Simulation summary

Task: estimate the binary-encounter-Bethe (BEB) theory on Hartree-Fock orbitals with an ωB97M-V threshold result for gaseous NbO2 (name: niobium dioxide) (remark: not checked against measurements; Hartree-Fock's electronic state may differ from DFT's).
Answer: total EI cross section (50 eV) 6.72 Å², total EI cross section (70 eV) 7.26 Å², total EI cross section (100 eV) 7.28 Å², total EI cross section (200 eV) 6.09 Å², total EI cross section (500 eV) 3.75 Å² and total EI cross section (1000 eV) 2.32 Å²

Task: estimate the binary-encounter-Bethe (BEB) theory on Hartree-Fock orbitals with an ωB97M-V threshold result for gaseous NbI4 (name: niobium tetraiodide) (remark: not checked against measurements; its ionization threshold is unsure; Hartree-Fock's electronic state may differ from DFT's).
Answer: total EI cross section (50 eV) 24.0 Å², total EI cross section (70 eV) 23.8 Å², total EI cross section (100 eV) 21.8 Å², total EI cross section (200 eV) 16.0 Å², total EI cross section (500 eV) 8.86 Å² and total EI cross section (1000 eV) 5.24 Å²

Task: estimate the binary-encounter-Bethe (BEB) theory on Hartree-Fock orbitals with an ωB97M-V threshold result for gaseous Ru(allyl) (name: (allyl)ruthenium) (remark: not checked against measurements; Hartree-Fock's electronic state may differ from DFT's).
Answer: total EI cross section (50 eV) 14.4 Å², total EI cross section (70 eV) 14.9 Å², total EI cross section (100 eV) 14.4 Å², total EI cross section (200 eV) 11.4 Å², total EI cross section (500 eV) 6.72 Å² and total EI cross section (1000 eV) 4.08 Å²

Task: estimate the binary-encounter-Bethe (BEB) theory on Hartree-Fock orbitals with an ωB97M-V threshold result for gaseous Co(iPr-amd) (name: (N,N'-diisopropylacetamidinato)cobalt) (remark: not checked against measurements; Hartree-Fock's electronic state may differ from DFT's).
Answer: total EI cross section (50 eV) 24.7 Å², total EI cross section (70 eV) 26.5 Å², total EI cross section (100 eV) 26.1 Å², total EI cross section (200 eV) 21.3 Å², total EI cross section (500 eV) 12.8 Å² and total EI cross section (1000 eV) 7.89 Å²

Task: estimate the binary-encounter-Bethe (BEB) theory on Hartree-Fock orbitals with an ωB97M-V threshold result for gaseous ZnH (name: zinc monohydride) (remark: not checked against measurements).
Answer: total EI cross section (50 eV) 3.86 Å², total EI cross section (70 eV) 3.88 Å², total EI cross section (100 eV) 3.69 Å², total EI cross section (200 eV) 3.03 Å², total EI cross section (500 eV) 2.00 Å² and total EI cross section (1000 eV) 1.31 Å²